DFT results

According to GGA-PBEsol, a Si-on-Ge substitution (Si_Ge) in Mo₄GaGeC₂ (No. 187) (1 in 4) has a density of electronic states g(E) within roughly 0.4 eV on either side of the Fermi level of 0.562 states/eV per atom.

According to GGA-PBEsol, the Au₄Cu(100) surface (No. 87) (12.8 Å film) has a WF of 5.06 eV.

At the PET-OMat-S (machine-learned potential) level, Co₂AlGe₂ (No. 164) shows a softest optical mode frequency at q = 0 (negative if unstable) of 139.7 cm-1.

According to GGA-PBEsol, a neutral Ce vacancy in CeN (Fm-3m) (32-atom cell) (remark: doubtful: the cells may be in different spin or electronic states, so their differences needn't come from the stated change) has a net spin magnetisation per cell of 0.771 μB.

According to HSE06, a neutral Te antisite on the Mn site (Te_Mn) in a sheet of TaMnTe₂ (32-atom cell, from the pure elements) (remark: doubtful: it includes the strain energy of another functional's geometry) has a formation energy E_f of 2.01 eV.

According to GGA-PBEsol, a neutral Co antisite on the Cu site (Co_Cu) in CuCoAs (No. 129) (24-atom cell) has a mean outward relaxation of the nearest neighbours around the defect of -0.025 angstrom and a largest host-atom relaxation distance of 0.104 angstrom.

According to HSE06, a Pb-on-Ga substitution (Pb_Ga) in Au₃Ag₃Ga (No. 176) (1 in 4) has a ΔE_sub of 0.59 eV.

According to OFR2, Hf₂NbS₃Te₃ (No. 156) has a density of electronic states g(E) within roughly 0.4 eV on either side of the Fermi level of 0.420 states/eV per atom.

According to AM05+SOC, the neutral Al vacancy (V_Al) (next to 4 P) in GaAl₅P₃Sb₃ (No. 25) (24-atom cell) (remark: doubtful) has a net spin magnetisation per cell of 0.048 μB and a largest atomic spin magnetic moment of 0.004 μB.

At the r²SCAN level, the IrCo₃Ni₂(112̄0) surface (No. 156) (5.1 Å film) shows a density of electronic states g(E) within roughly 0.2 eV on either side of the Fermi level of 0.914 states/eV per atom, a spin polarization near the Fermi level of -64.24 % and a largest atomic spin magnetic moment of 2.138 μB.

At the HSE12 level, a (100) film of ScHfSn (about 8 Å thick ({110} on the underlying tetragonal axes), with Ti for the outermost Sc) shows a WF of 3.68 eV.

At the DD-r2SCANH level, S substituting for Te in CsLaTe2 (R-3m) (1 in 14) shows a calculated largest spacing between adjacent energy levels near the Fermi level of 2.995 eV and a calculated energy gap between occupied and unoccupied states of 2.995 eV.